Tl₂Ag₂GeTe₄ in Fmm2, no. 42 | HSE06 | theoretical band gap Eg: 0.72 eV
La₂Pd₃CuGa₄ in P4̄m2, no. 115 | r2SCAN | formation energy: -0.77 eV per atom
MgCo₃O₆ in C2, no. 5 | r²SCAN+U | V/N: 9.8 Å³/atom
Ni₂VTe₂Se in P2₁/m, no. 11 | r²SCAN+rVV10 | nickel 3d density of states at the Fermi energy per eV per nickel atom: 0.50 | vanadium 3d density of states at the Fermi energy per eV per vanadium atom: 0.44 | tellurium 5s density of states at the Fermi energy per eV per tellurium atom: 0.007 | tellurium 5p density of states at the Fermi energy per eV per tellurium atom: 0.36 | selenium 4p density of states at the Fermi energy per eV per selenium atom: 0.13
TaNbPt14 in P4/mmm | r2SCAN | ρλ product along the least favorable axis: 15.1 ×10⁻¹⁶ Ω m²
Cs₄Cd₃F₁₀ in I4/mmm, no. 139 | HSE06 | theoretical direct gap Eg^dir: 6.58 eV | theoretical electronic band gap Eg with SOC included: 5.64 eV
Ru₂SbAs₃ in Pm, no. 6 | r²SCAN shifted to the HSE06 gap | long-wavelength limit of the optical refractive index n∞: 4.28 | ε_inf: 18.3 | refractive index at a wavelength of 589 nm: 4.71 | birefringence Δn at long wavelengths: 0.645 | 589 nm birefringence: 0.740 | photon energy hν at the 1 per micron onset of direct absorption: 1.26 eV
La₂Ag₄In₅ in Immm, no. 71 | r2SCAN | reflectance dip wavelength: 420 nm | reflectivity at the dip wavelength: 51 %
DyCuIn in P6̄2m, no. 189 | r2SCAN | EFG Vzz (In): -6.69 ×10²¹ V/m² | indium electric field gradient (EFG) asymmetry parameter: 0.08 | In quadrupolar coupling constant CQ (absolute value): 125 MHz | maximum indium nuclear quadrupole resonance (NQR) frequency: 20.8 MHz
BaLa₂ZnS₅ in I4/mcm, no. 140 | GW (G0W0 from r²SCAN) | theoretical band gap Eg: 2.70 eV
Ag₅In₂F₁₂ in C2/m, no. 12 | r2SCAN | CBM effective mass: 4.30 m_e
Ba₄Ir₃NbO₁₂ in R3̄m, no. 166 | r²SCAN+SOC | electronic band gap at the r2SCAN+SOC level: 0.36 eV
LiYbBi in Pnma | r²SCAN+rVV10 | total solar absorptance of an opaque surface: 64 % | VLT (10 nm film): 39 % | width of the energy range where the principal components of Re ε differ in sign: 0.00 eV | absorptive part ε2 of the interband dielectric function averaged from 800 to 2500 nm: 7.7
EuAl₂ in Fd3̄m, no. 227 | r2SCAN | average Eu Bader charge: 1.07 e | average Al Bader charge: -0.53 e
Ba2MnPd4As3 in P-4m2 | r2SCAN | average Ba Bader charge: 1.27 e | average Mn Bader charge: 0.76 e | average Pd Bader charge: -0.48 e | average As Bader charge: -0.46 e
Ba5Pt in Cm | r2SCAN | ρλ product along the least favorable axis: 163 ×10⁻¹⁶ Ω m²
Ta₂P₃Se₈ in Pbam, no. 55 | HSE06 | theoretical electronic band gap Eg with SOC included: 0.00 eV
ZrPd₇As₂ in I4/mmm, no. 139 | r2SCAN | ε2 at 3 eV excluding the intraband (Drude) term: 12 | ε2 at 5 eV excluding the intraband (Drude) term: 8.4
MgRh₈ in I4/mmm, no. 139 | r2SCAN | colour parameter L*: 90 | a* value: 1 | colour coordinate b*: 2 | C*ab: 2
Mg2IrAl in P63/mmc | r2SCAN | shortest Ir–Al distance: 2.50 Å | shortest Mg–Ir distance: 2.83 Å
HfNi5 in F-43m | r2SCAN | real relative permittivity (n² − k²) at 633 nm: -11 | imaginary relative permittivity (2nk) at 633 nm: 24
Sr₃NiSn₃ in C2/m, no. 12 | r2SCAN | Fermi-level DOS including spin-orbit effects: 0.46 per eV per atom
Pd₈GaGe₂ in C2/m, no. 12 | r2SCAN | absorptive part ε2 of the interband dielectric function averaged from 800 to 2500 nm: 33
Mn₂TaTe₆ in C2/m, no. 12 | r²SCAN+rVV10 | elastic stiffness C44: 16.3 GPa | elastic stiffness C55: 11.5 GPa | elastic stiffness C66: 24.3 GPa | elastic stiffness C15: 4.1 GPa | elastic stiffness C25: 3.5 GPa | elastic stiffness C35: 7.2 GPa